First-principles data

## LaY2Al (P4/mmm)
r2SCAN meta-GGA results
aluminum 3p occupation number per atom: 2.3
Al 3p-band center vs. E_F (occupied states): -1.83 eV